r2SCAN ΔSCF predicts that Au_i in ZB GaAs (charge +1, atom: As with 4 Ga at 2.45 to 2.67 Å and 1 Au at 2.55 Å, 2.5 Å from the defect) (remark: such values missed their lab check; one k-point can split like atoms by about 0.3 eV) has an As 3d core-level binding energy shift from the defect-free crystal of 0.27 eV, an initial-state contribution to the As 3d core-level shift relative to the perfect crystal of 0.41 eV and a final-state contribution to the As 3d core-level shift relative to the perfect crystal of -0.14 eV.